{"compound": "BaGe₃TeSe₃", "space_group": "Cm", "method": "PBEsol", "formation enthalpy [eV/atom]": -0.6}
{"compound": "VRu2Ni", "space_group": "P4/mmm", "method": "LDA", "density of states N(E) averaged over approximately EF ± 0.4 eV [states/eV per atom]": 0.850}
{"compound": "InCrS₃", "system": "neutral S vacancy (V_S) (next to 1 Cr and 2 In) in a sheet, 20-atom cell", "method": "r2SCAN+rVV10", "net spin magnetization integrated over the cell [μ_B]": 12, "maximum local spin moment [μ_B]": 2.928}
{"compound": "Ca₆HfSe₆S₂", "space_group": "I4/mmm", "method": "r²SCAN", "polycrystalline shear wave velocity [km/s]": 2.862, "elastic Debye temperature θD [K]": 316.2}
{"compound": "Y₂PdGe(010) slab", "space_group": "Amm2", "system": "11.6 Å film", "method": "HSE12", "density of states N(E) averaged over approximately EF ± 0.2 eV [states/eV per atom]": 0.362}
{"compound": "ordered Hg₀.₆Zn₀.₄Te(100) slab", "space_group": "C2", "system": "10.0 Å film", "method": "vdW-DF3-opt2", "remark": "doubtful: it includes the strain energy of another functional's geometry", "surface energy σ [J/m2]": 0.5}
{"compound": "FePdP(100) slab", "space_group": "P4/nmm", "system": "5.4 Å film", "method": "HSE06", "remark": "doubtful: it includes the strain energy of another functional's geometry", "surface energy σ [J/m2]": 0.3}
{"compound": "TaW₃MoN₅", "space_group": "P3m1", "method": "HSE06", "density of states N(E) averaged over approximately EF ± 0.4 eV [states/eV per atom]": 0.362}
{"compound": "BaAu₂AlSn", "space_group": "P4/nmm", "system": "neutral Sn antisite on the Au site (Sn_Au) (4-fold site), 30-atom cell", "method": "r²SCAN", "average nearest-neighbor outward relaxation at the defect site [Å]": 0.140, "maximum atomic displacement in the host lattice [Å]": 0.175}
{"compound": "CsInBr2", "space_group": "C2/c", "system": "neutral In vacancy, 32-atom cell, from the pure elements", "method": "AM05", "remark": "doubtful: it includes the strain energy of another functional's geometry", "ΔEf [eV]": 0.5}
{"compound": "Nb2WCo9", "space_group": "P4/mmm", "system": "Mo substituting for Nb, 1 in 8", "method": "MACE-MPA-0 (machine-learned potential)", "substitution energy [eV]": 0.6}
{"compound": "Mn3N2", "system": "(101) film, about 11 Å thick", "method": "vdW-DF-C09", "remark": "not the ground state", "density of states N(E) averaged over approximately EF ± 0.2 eV [states/eV per atom]": 0.971, "near-EF spin polarization [%]": 10.04, "maximum local spin moment [μ_B]": 2.216}
{"compound": "Cu₆Ru₆Nb₃Ir", "space_group": "P3m1", "method": "r²SCAN", "calculated electronic band gap [eV]": 0.0}
{"compound": "ordered Sn₀.₂Ge₀.₄Si₀.₄", "space_group": "Imm2", "system": "neutral Sn vacancy (V_Sn) (site 1 of 2), 30-atom cell", "method": "r²SCAN", "average nearest-neighbor outward relaxation at the defect site [Å]": -0.387, "maximum atomic displacement in the host lattice [Å]": 0.455}
{"compound": "HfSiSe₄", "space_group": "I4₁/a", "method": "r²SCAN", "volume [Å^3/atom]": 22}
{"compound": "Sr₂AlNbO₆", "space_group": "Fm3̄m", "system": "Zr substitutional on Nb (Zr_Nb), 1 in 4", "method": "PBEsol", "substitution energy [eV]": 0.8}
{"compound": "BaLa₂O₂(101) slab", "space_group": "I4/mmm", "system": "12.2 Å film", "method": "r²SCAN", "work function Φ [eV]": 2.3}
{"compound": "FePt₂Ni₈(100) slab", "space_group": "C2/m", "system": "18.5 Å film", "method": "r²SCAN", "density of states N(E) averaged over approximately EF ± 0.2 eV [states/eV per atom]": 0.841, "near-EF spin polarization [%]": -63.83, "maximum local spin moment [μ_B]": 3.199}
{"compound": "MgPtTe", "space_group": "F4̄3m", "system": "I substitutional on Te (I_Te), 1 in 8", "method": "HSE06", "remark": "doubtful: it includes the strain energy of another functional's geometry", "substitution energy [eV]": 1.7}
{"compound": "SrLa₃Ti₄O₁₂", "space_group": "Pmm2", "system": "Cl substitutional on O (Cl_O) (site 2 of 6), 1 in 24", "method": "mBEEF", "density of states N(E) averaged over approximately EF ± 0.4 eV [states/eV per atom]": 0.461}
{"compound": "ZrFeRhGa", "space_group": "F4̄3m", "system": "neutral Zr antisite on the Ga site (Zr_Ga), 32-atom cell, from the pure elements", "method": "SevenNet-l3i5 (machine-learned potential)", "ΔEf [eV]": 0.7}
{"compound": "Na₃Ba₃AsSb₂(101̄0) slab", "space_group": "P6̄2m", "system": "7.2 Å film", "method": "BEEF-vdW", "ionization potential (IP) [eV]": 3.2}
{"compound": "ZnN₆", "space_group": "C2", "expt.": "ZnN6 (phase not stated): formation enthalpy = 52 kcal/mol, or 0.322 eV/atom (298.15 K)", "method": "LDA", "remark": "doubtful: it includes the strain energy of another functional's geometry", "formation enthalpy [eV/atom]": 0.1}
{"compound": "UHg₂(112̄0) slab", "space_group": "P6/mmm", "system": "7.6 Å film", "method": "LDA", "net magnetic moment μ [μB per atom]": 1.0}
{"compound": "BaAuSn(112̄0) slab", "space_group": "P6̄m2", "system": "12.2 Å film", "method": "r²SCAN", "work function Φ [eV]": 3.4}
{"compound": "AuInTe₂", "space_group": "Pccm", "system": "two-dimensional (2D) nanosheet, 1 layer", "method": "r2SCAN+D3(BJ)", "cleavage energy [J/m2]": 0.3}
{"compound": "TiW₇", "space_group": "Im3̄m", "system": "Hf substitutional on Ti (Hf_Ti), 1 in 4", "method": "PBEsol", "substitution energy [eV]": 0.6}
{"compound": "ordered Cs₀.₅K₀.₅NaTe(101̄0) slab", "space_group": "P3̄m1", "system": "13.9 Å film", "method": "mBEEF", "remark": "doubtful: it includes the strain energy of another functional's geometry", "surface energy σ [J/m2]": 0.5}
{"compound": "HZn₂BO₄", "space_group": "P2₁", "system": "Si substitutional on B (Si_B), 25% Si", "method": "rev-vdW-DF2+U", "net spin magnetization integrated over the cell [μ_B]": 1, "maximum local spin moment [μ_B]": 0.209}
{"compound": "Sc₄TiIr₅", "space_group": "P4/mmm", "method": "r2SCAN+SOC", "remark": "doubtful", "density of states N(E) averaged over approximately EF ± 0.2 eV [states/eV per atom]": 0.422}
{"compound": "SrAu₄ZnIn(100) slab", "space_group": "I4̄m2", "system": "3.5 Å film", "method": "HISS", "calculated electronic band gap [eV]": 0.0}
{"compound": "Pb₂CdSnSe₄(112̄0) slab", "space_group": "R3m", "system": "6.3 Å film", "method": "HSE12", "calculated electronic band gap [eV]": 0.8}